{"formula": "scandium gallium aluminum nitride Sc3Ga2AlN6", "sg": "Cm, no. 8", "xc": "PBEsol0", "calculated energy band gap [eV]": 4.23}
{"formula": "Ni-Ag compound NiAg3", "sg": "P4/mmm, no. 123", "case": "-0.5% strain applied along the [110] axis", "xc": "PBEsol", "calculated energy band gap [eV]": 0.00}